Computed values

1. amorphous In-Ga-Zn oxide (In:Ga:Zn = 2:1:2), Ga atom (bonded to 5 O; 3.20 Å from the defect) at an O vacancy (charge 0; the missing O was bonded to 1 In and 2 Ga; nearest metals Ga at 1.6 Å, Ga at 1.6 Å, In at 2.7 Å, Ga at 3.2 Å and Zn at 3.3 Å): r²SCAN (remark: such values missed their lab check; a learned potential made the glass) C_Q (e²qQ/h) of ⁷¹Ga 13.1 MHz, asymmetry parameter η of the electric field gradient tensor 0.20
2. a-SiO$_{2}$ with a surface OH coverage of 4.1 per nm², reaction C2H3O2* + H* → AcOH at a full inhibitor layer of acetic acid (bound by AcOH + OH* → C2H3O2* + H2O; 3.4 per nm²), supercell area of 1.45 nm²: r²SCAN+rVV10 (remark: one patch of a glass that a learned potential made; the slab has a lower form) d(O–Si) of the new bond in the product 1.79 Å
3. TiCl4 adsorbed on zinc-blende ZnS(110), with one H2S for each top Zn, a third of them split into SH and H, coverage 0.82 per nm², intact: RPBE-D3//r²SCAN+rVV10 (remark: not checked against measurements) adsorption energy (negative if bound) -0.47 eV
4. CN_ad → C$_{ad}$ + N_ad on Al/Co-terminated CoAl(110): RPBE//rev-vdW-DF2 (remark: not checked against measurements) ΔE$_{rxn}$ (species adsorbed separately) 0.39 eV
5. substitutional N at the O site in a-InGaZnO with In:Ga:Zn = 1:1:2, charge +1, as N bonded to an O, with O bonded to Ga at 1.92 Å, In at 2.11 Å, and N bonded to Zn at 1.98 Å, In at 2.09 Å, In at 2.23 Å: r²SCAN (remark: a learned potential made the glass) interatomic distance of the O–N bond 1.510 Å, wavenumber of the highest harmonic normal mode of the defect in a frozen host 790 1/cm, Bader charge q$_{Bader}$ of that O -0.93 e, Bader charge q$_{Bader}$ of that N -0.81 e
6. elementary step Ti(NH$_{2}$)Cl* → Ti(NH$_{2}$)* + Cl* at the N/Ti-terminated (100) surface of TiN: rev-vdW-DF2 (remark: this method missed its lab check) transition-state energy relative to the adsorbed reactant 1.62 eV
7. CH$_{3}$N(CH$_{3}$)CHCH$_{2}$ on the Ni/Si-terminated NiSi(010) surface (b < a < c setting): detailed balance with unit sticking on r²SCAN+rVV10//rev-vdW-DF2 (remark: the same calculation in rev-vdW-DF2 missed its lab check on binding energies) desorption rate constant at 200 °C, log10(k/s⁻¹) -6.1, desorption rate constant at 300 °C, log10(k/s⁻¹) -1.7, desorption rate constant at 400 °C, log10(k/s⁻¹) 1.4
8. BN adsorbed on Mo(321): rev-vdW-DF2 shortest B–Mo bond length between adsorbate and surface 2.20 Å, shortest N–Mo bond length between adsorbate and surface 2.05 Å, boron–nitrogen bond length in the adsorbate 1.41 Å
9. amorphous InGaZnO_x (In/Ga/Zn molar ratio 4/2/3), Zn atom (bonded to 4 O; to 5 O without the defect; 2.26 Å from the defect) at an O vacancy holding one H (charge +1; as H on metal; the missing O was bonded to 3 In and 1 Zn; nearest metals In at 2.1 Å, In at 2.3 Å, Zn at 2.3 Å, In at 2.4 Å and Zn at 3.2 Å): HSE06 on r²SCAN geometries (remark: such values missed their lab check; a learned potential made the glass) ⁶⁷Zn quadrupole coupling constant (C_Q) -25.1 MHz
10. ZrCl$_{4}$ on an isolated monolayer of MoS$_{2}$, non-dissociative adsorption, θ = 0.72 nm⁻²: HSE06-D3//r²SCAN+rVV10 (remark: not checked against measurements) adsorption energy (negative if bound) -0.77 eV
11. zinc-blende InSb [F-43m], Ge on In's site: r²SCAN+rVV10 with HSE06 band edges + a hydrogenic model with r²SCAN's band mass (remark: an unsure finite-size correction; spin-orbit coupling matters here, and is left out; this method missed its lab check) trap level E$_{t}$ − E$_{v}$ (0/+1) 0.36 eV, trap depth E$_{c}$ − E$_{t}$ (0/+1) 0.00 eV
12. underdense amorphous InGaZnO$_{4}$ of density 4.75 g/cm³, O atom (bonded to 2 Ga and 1 Zn; 3.28 Å from the defect) at interstitial H (charge +1; as a hydroxyl; nearest metals Zn at 2.4 Å, Ga at 2.5 Å, Zn at 2.7 Å, Zn at 3.3 Å and Zn at 3.3 Å): LAK on r²SCAN geometries (remark: such values missed their lab check; a learned potential made the glass; includes a lasting rearrangement of the glass; the sign means little, as η is near 1) ¹⁷O C_Q -4.70 MHz
13. Rh/Rh(111), single adatom at an A-type step with alternating Rh and Al edge atoms: transition-state theory on r²SCAN+rVV10 with PBEsol's prefactor (remark: this method missed its lab check on barriers; the slab's magnetism may be an artefact; the added element's arrangement is assumed; only a scale, as the barrier is under 3 kT) hop frequency per pathway on the terrace at 400 °C 1.9e+11 s⁻¹
14. clean ruthenium (0001) surface, reaction [C6H5N]H* + Ru(dmpd)2 → [C6H5N]Ru(dmpd)* + Hdmpd (Ru(dmpd)2 = bis(2,4-dimethylpentadienyl)ruthenium) at a full inhibitor layer of aniline (bound by aniline → C6H6N* + ½ H2; 1.9 per nm²), supercell area of 1.57 nm²: r²SCAN+rVV10 (remark: not checked against measurements) ΔE$_{r}$ for forming the adsorbed products from the non-interacting reactants 0.49 eV
15. baddeleyite-type hafnium(IV) oxide, complex of a Ti substitutional on Hf and an O-site vacancy, charge -1, spin 1/2, on the O site with 3 Hf at a mean 2.08 Å, about C1 symmetry, nucleus: O with 2 Hf at 2.02 to 2.03 Å and 1 Ti at 2.06 Å, 2.06 Å from the atom with the most spin: r²SCAN on HSE06 geometries (remark: in a test radical the isotropic part was over 25% off the all-electron value) ¹⁷O A$_{iso}$ 4.74 MHz, axial component of the ¹⁷O hyperfine tensor, (A∥ − A$_{iso}$)/2 -1.81 MHz
16. baddeleyite (zirconium(IV) oxide), complex of interstitial F and interstitial H, charge -1, spin 1/2, about C1 symmetry, nucleus: Zr with 7 O at 2.08 to 2.27 Å, 3.24 Å from the atom with the most spin: DD-PBE0 on HSE06 geometries (remark: not checked against measurements; this charge is never the stable one) ⁹¹Zr quadrupole coupling constant C$_{Q}$ -16.0 MHz
17. gaseous ZrI3, name: zirconium triiodide: B2GP-PLYP-D3(BJ)//ωB97X-D3(BJ) (remark: not checked against measurements; a ground state's spin is unsure; probably a little low, as the bonds to iodine come out too short) first VDE of the corresponding monoanion 1.77 eV
18. zinc-blende Si$_{0.5}$Ge$_{0.5}$, complex of a B substitutional on Ge and a Si-site vacancy, an ordered alloy, charge -1, spin 1, about C3v symmetry, nucleus: Si with 4 Ge at 2.40 to 2.41 Å, 6.17 Å from the atom with the most spin, mean of 3 alike: DD-PBE0 on HSE06 geometries (remark: the ground state is unsure; the isotropic part lacks core polarization) isotropic ²⁹Si hyperfine parameter A$_{iso}$ -5.24 MHz, anisotropic part b of the silicon-29 hyperfine interaction (where A∥ = a + 2b) -0.69 MHz
19. beta-ZrF$_{4}$ (100), ligand transfer F* + BCl3 → Cl* + BFCl2, which hands Cl to a top Zr atom (originally bonded to 6 F; already with 2 Cl in place of as many F), cell area 1.54 nm²: RPBE//r²SCAN+rVV10 (remark: r2SCAN+rVV10 missed its lab check on barriers; includes a rearrangement after desorption) overall barrier including desorption (largest rise from any state to a later one) 1.41 eV
20. potassium–strontium neutral-atom pair in isolation, lowest-energy electronic solution found, vs. two non-interacting atoms: scalar-relativistic CCSD(T) (remark: not checked against measurements) pair interaction energy at an interatomic distance of 0.9 Å 215.5 eV, pair interaction energy at an interatomic distance of 1 Å 145.2 eV, pair interaction energy at an interatomic distance of 1.1 Å 101.5 eV, pair interaction energy at an interatomic distance of 1.2 Å 72.79 eV, pair interaction energy at an interatomic distance of 1.3 Å 51.86 eV, pair interaction energy at an interatomic distance of 1.4 Å 37.80 eV
21. Al(N(CH3)2)2I adsorbed on Al-terminated γ-TiAl(110): detailed balance with unit sticking on RPBE//rev-vdW-DF2 (remark: the same calculation in rev-vdW-DF2 missed its lab check on binding energies) desorption rate constant at 200 °C, log10(k/s⁻¹) 6.1, desorption rate constant at 300 °C, log10(k/s⁻¹) 8.5, desorption rate constant at 400 °C, log10(k/s⁻¹) 10.2
22. initially bare Si(100), with buckled dimers (p(2×2)), after adsorbing 5.1 F per nm², 1.18 nm² cell: r²SCAN+rVV10 (remark: from a provisional projection) average back-bond ICOHP to Si before surface modification (bonds that stay intact, surface Si that receives 1 added F) -5.59 eV, mean ICOHP of the intact Si–Si back bonds after modification, for surface Si bonded to 1 added F -5.49 eV
23. hexagonal aluminium nitride [P6$_{3}$mc, #186], wurtzite, (11$\bar{2}$2)[11$\bar{2}$$\bar{3}$] shear, all other stress components relaxed: RPBE (remark: not checked against measurements) critical engineering shear strain at the stress peak 14.7 %
24. bare Cu$_{2}$O(111) surface, ordered monolayer of the thiol C4H10S (R-SH → RS* + H*, R = butyl, H* on a surface anion), areal density 3.23 nm⁻², 1-molecule supercell: BEEF-vdW on rev-vdW-DF2 geometries (remark: not checked against measurements; a non-stoichiometric surface may be more stable; includes a rearrangement of the surface) grafting energy per molecule from the vapour onto the ungrafted surface (favourable when negative) -1.75 eV